{"formula": "Mo2CoNiSi2 (11-20)", "sg": "R3m, #160", "case": "7.7 Å film", "xc": "HSE12s", "remark": "doubtful: it includes the strain energy of another functional's geometry", "surface energy σ [J m-2]": 2.08}
{"formula": "Pt5Se7Te3", "sg": "Cm, #8", "xc": "mBEEF", "average DOS within approximately ±0.4 eV of the Fermi level [states/eV per atom]": 0.279}
{"formula": "OsHCl6", "sg": "C2/m, #12", "case": "Ir at the Os position (Ir_Os), 1 in 4", "xc": "r2SCAN+rVV10", "substitution energy E_sub [eV]": 0.65}
{"formula": "VNi2Al", "sg": "P4/mmm", "case": "Cu substituting for Ni, 1 in 16", "xc": "HSE06", "average DOS within approximately ±0.4 eV of the Fermi level [states/eV per atom]": 0.603}
{"formula": "MgZr2Ir3 (110)", "sg": "P4/mmm, #123", "case": "9.3 Å film", "xc": "r2SCAN+SOC", "average DOS within approximately ±0.2 eV of the Fermi level [states/eV per atom]": 0.362}
{"formula": "Zr3FeCu", "sg": "C2/m", "case": "(100) surface, 15.7 Å film", "xc": "HSE06", "electron work function [eV]": 2.78}
{"formula": "ScZnGaO4", "sg": "R3m", "case": "neutral Zn vacancy, 28-atom cell", "xc": "vdW-DF-C09", "net spin magnetic moment per cell [Bohr magnetons]": 2, "largest local spin magnetic moment μ_spin [Bohr magnetons]": 0.492}
{"formula": "Hf3RhCo2Al3", "sg": "P31m, #157", "xc": "AM05", "average DOS within approximately ±0.4 eV of the Fermi level [states/eV per atom]": 0.675}
{"formula": "In3Al2N4As", "sg": "Cm, #8", "case": "Ge at the Al position (Ge_Al) (next to 1 N), 1 in 6", "xc": "OFR2", "average DOS within approximately ±0.4 eV of the Fermi level [states/eV per atom]": 0.069}
{"formula": "Zr6Al2InN3", "sg": "Cmcm, #63", "xc": "r2SCAN", "heat of formation [eV/atom]": -1.23}
{"formula": "ZrWN", "sg": "P4/nmm", "case": "neutral N vacancy, 24-atom cell, from the pure elements", "xc": "SevenNet-l3i5 (machine-learned potential)", "formation energy [eV]": 1.39}
{"formula": "VPd3", "sg": "Pm-3m", "xc": "optB86b-vdW", "remark": "doubtful: it includes the strain energy of another functional's geometry", "heat of formation [eV/atom]": -0.23}
{"formula": "NaRuPb2O6", "sg": "P21/c", "xc": "r2SCAN", "mean atomic volume [A^3/atom]": 13.0}
{"formula": "SiSn", "sg": "P4322", "case": "(110) surface, 8.5 Å film, hydrogen-capped", "xc": "WC", "electron affinity (EA) [eV]": 3.65}
{"formula": "Ba2CaUO6", "sg": "P2_1/c, #14", "xc": "r2SCAN", "calculated VBM–CBM gap [eV]": 2.45}
{"formula": "Ti2NiAl", "sg": "I4/mmm, #139", "case": "neutral vacant Al site (Vac_Al), 32-atom cell", "xc": "optPBE-vdW", "average DOS within approximately ±0.4 eV of the Fermi level [states/eV per atom]": 1.112}